First-principles data

crystal; symmetry; theory; remark; E_form [eV/atom]
AlHBr; Immm; GAM; doubtful: it relaxed to a cell whose proportions differ from the given one's by over 8%; 0.21